At the PBEsol level, RbNaTa2O6 (Amm2) (on the lattice of KNaTa2O6) (remark: doubtful) shows a hole effective mass (harmonic mean over directions) of 1.501 m₀.
According to r2SCAN+D3(BJ), Cu4CdHgCl8 (Amm2) (on the lattice of Cu4CdHgBr8) has a hole effective mass (harmonic mean over directions) of 1.543 m₀.
At the PBEsol level, rhombohedral LiLaS2 (lithium lanthanum sulfide) (R-3m) shows a hole effective mass (harmonic mean over directions) of 1.059 m₀, a GH of 22.43 GPa, a Hill-averaged Young's modulus of 57.69 GPa, an elastic stiffness constant C11 of 95.59 GPa and an elastic stiffness constant C12 of 36.03 GPa.
At the PBEsol level, ScInBr6 (Fm-3m) (remark: doubtful) shows a hole effective mass (harmonic mean over directions) of 1.101 m₀.
At the mBJ level, Rb3TcO4 (I-42m) (+1% uniaxial strain along [100]) (remark: doubtful) shows a hole effective mass (harmonic mean over directions) of 8.617 m₀.
At the r²SCAN level, orthorhombic Ge2SnS3 (Pmmn) (remark: doubtful) shows a hole effective mass (harmonic mean over directions) of 0.168 m₀.
According to r²SCAN, monoclinic AlBiO3 (aluminum bismuth oxide) (C2/m) (+1% biaxial strain parallel to (001)) (remark: doubtful) has a hole effective mass (harmonic mean over directions) of 3.080 m₀.
At the r2SCAN+rVV10 level, SrPtCl6 (R-3m) (remark: doubtful) shows a hole effective mass (harmonic mean over directions) of 2.994 m₀.
According to r2SCAN+D3(BJ), trigonal Ga3AlSe3S (P3m1) has a hole effective mass (harmonic mean over directions) of 0.565 m₀.
According to AM05, Sr4SbAsBr2 (P21/m) has a hole effective mass (harmonic mean over directions) of 0.569 m₀.
At the HSE06 level, monoclinic GaNF (C2/m) (remark: doubtful) shows a hole effective mass (harmonic mean over directions) of 2.324 m₀.
According to r²SCAN, rhombohedral NaLiGeTeO6 (R3) (+2% biaxial strain parallel to (0001)) (remark: doubtful) has a hole effective mass (harmonic mean over directions) of 4.435 m₀.
At the rev-vdW-DF2 level, monoclinic C2F6Se (P21/m) (at p = 3 GPa) (remark: doubtful) shows a hole effective mass (harmonic mean over directions) of 6.153 m₀.
According to GLLB-SC, hexagonal WSSe (P-6m2) (+1% biaxial strain parallel to (0001)) has a hole effective mass (harmonic mean over directions) of 0.737 m₀.
According to r²SCAN, monoclinic Sr4SbNBr2 (P21/m) has a hole effective mass (harmonic mean over directions) of 0.487 m₀.
According to r²SCAN, rhombohedral IrAsF6 (R-3) has a hole effective mass (harmonic mean over directions) of 2.744 m₀, a GH of 22.67 GPa, a Hill-averaged Young's modulus of 56.95 GPa, an elastic stiffness constant C11 of 60.41 GPa and an elastic stiffness constant C12 of 12.59 GPa.
At the r²SCAN level, cubic La2Pd2O7 (lanthanum palladium oxide) (Fd-3m) shows a hole effective mass (harmonic mean over directions) of 1.754 m₀.
According to PBEsol, Cu2MnTiS4 (Fmm2) has a hole effective mass (harmonic mean over directions) of 0.851 m₀, a GH of 17.09 GPa, a Hill-averaged Young's modulus of 48.01 GPa, an ω_max(Γ) of the simulation cell of 417.4 cm^-1, a largest on-site spin moment of 3.890 Bohr magnetons and a Poisson's ratio (Voigt–Reuss–Hill average) of 0.404.
According to HSE06, dolomite (CaMgC2O6) (remark: doubtful) has a hole effective mass (harmonic mean over directions) of 3.877 m₀.
At the r2SCAN+D3(BJ) level, monoclinic C2H6N4Se2 (P21/c) (+1.5% (001) biaxial strain, out-of-plane dimension fixed) shows a hole effective mass (harmonic mean over directions) of 1.427 m₀.
At the HSE06 level, triclinic Rb2TeSeS4 (P1) (remark: doubtful) shows a hole effective mass (harmonic mean over directions) of 1.644 m₀.
According to rev-vdW-DF2, Bi4S3Te3 (Cm) (+1.5% biaxial strain in the (0001) plane) (remark: doubtful: it relaxed to a cell whose proportions differ from the given one's by over 8%) has a hole effective mass (harmonic mean over directions) of 0.390 m₀, an E(ε) − E(0) of 3.189 meV/atom and an average in-plane stress (tensile positive) of 1.120 GPa.
According to HSE06, monoclinic K2ZrTiO6 (potassium zirconium titanium oxide) (Cm) ([100] axis strained uniaxially by +0.8%) (remark: doubtful) has a hole effective mass (harmonic mean over directions) of 4.745 m₀.
At the r2SCAN+D4 level, trigonal Cd3Be5S4Se4 (P3m1) (at p = 4 GPa) shows a hole effective mass (harmonic mean over directions) of 0.436 m₀.